We ran PBEsol on Cs4H4Se3SO16 (P1) and found that its V/N is 17.2 Å³ per atom.